Simulation summary

DFT (r2SCAN) gives Fe3Sn in Pm-3m a formation energy of 0.09 eV/atom.
DFT (r2SCAN) gives Al6NbW2O9 in P-3, no. 147 (spin polarization neglected) a formation energy of -2.62 eV/atom.